First-principles data

GeICl (P21/m, no. 11), gap: HSE06, wavelength: 589, thickness: 500 by r2SCAN with independent particles and HSE06's gap => spread of the onset of absorption between polarisations 1.30 eV, limiting solar efficiency of a film 500 nm thick 30.6 %, electronic permittivity by independent particles 5.14